When reacted C2H2 (inserted into a surface Si-Si bond) on Si(100)-(2×1), with one H on each dimer atom (coverage 0.85 per nm²) is calculated with r²SCAN on r²SCAN+rVV10 geometries (remark: other products may be lower), the shift of the vacuum level by the adsorbate (relative to the adsorbate-free surface) is -0.20 eV.
We ran r²SCAN on r²SCAN+rVV10 geometries on intact adsorbed MeCHO on amorphous SiO2 with 4.1 OH per nm² (coverage 0.69 per nm²) (remark: one small patch, and a learned potential made the glass; the surface is metastable, as it has a lower form; at best metastable, as a reacted form is lower) and found that its shift of the vacuum level by the adsorbate (relative to the adsorbate-free surface) is 0.18 eV.
When intact adsorbed HfCp(NMe2)3 on amorphous InGaZnO4 with 6.9 OH groups/nm² (adsorbed at an areal density of 0.86/nm²) is calculated with r²SCAN on r²SCAN+rVV10 geometries (remark: one small patch, and a learned potential made the glass; the surface is metastable, as it has a lower form), the shift of the vacuum level by the adsorbate (relative to the adsorbate-free surface) is -0.57 eV.
We ran r²SCAN on r²SCAN+rVV10 geometries on the adsorbed product of the step O-H* + Ti(OiPr)4 → O-Ti(OiPr)3* + iPrOH on hydroxylated monoclinic HfO2(-111) surface (2.3 terminal OH/nm², 2.3 bridging OH/nm²) (adsorbed at an areal density of 0.76/nm²) (remark: the product may have lower forms) and found that its shift of the vacuum level by the adsorbate (relative to the adsorbate-free surface) is -0.77 eV.
When the adsorbed product of the step O-H* + Hf(MeCp)2Me(OMe) → O-Hf(MeCp)2(OMe)* + CH4 on hydroxyl-covered (0001) face of alpha-Al2O3 bearing 15.3 bridged OH groups per square nanometre (adsorbed at an areal density of 0.73/nm²) is calculated with r²SCAN on r²SCAN+rVV10 geometries (remark: the product may have lower forms), the shift of the vacuum level by the adsorbate (relative to the adsorbate-free surface) is 0.97 eV.
When the adsorbed product of the step Hf-N-H* + BCl3 → Hf-N-BCl2* + HCl (earlier: HfCl4 binds at N-H and loses Cl as HCl, then NH3 replaces the grafted group's Cl with NH2, releasing HCl (three times)) on (0001) surface of β-Si3N4 with NH2 and NH coverages of 6.0 and 6.0 nm⁻² (adsorbed at an areal density of 0.67/nm²) is calculated with r²SCAN on r²SCAN+rVV10 geometries (remark: the product may have lower forms), the shift of the vacuum level by the adsorbate (relative to the adsorbate-free surface) is 1.43 eV.